Calculated properties

[DFT (PBE)] orthorhombic KCO₂ (Pbam, No. 55), (010) surface plane, 11.1 Å thick film: electron work function = 3.90 eV
[DFT (r2SCAN)] PaPt3 (P63/mmc), Hf substituting for Pa, 1 in 6: density of states within about 0.4 eV of the Fermi energy = 0.459 states/eV per atom